Calculated properties

Formula, Space group, Case, Theory, κ_L ∥ a (within one 100 nm grain) [W/(m·K)], Intragrain lattice thermal conductivity along b for a grain size of 100 nm [W/(m·K)], κ_L along c in a single 100 nm grain [W/(m·K)]
Cu2CdGeTeS3, "Cm, monoclinic", at 300 K, r2SCAN, 1.9, 1.9, 1.6
Ba3YIrO6, "R-3c, rhombohedral", at 600 K, r2SCAN, 1.9, 1.9, 3.5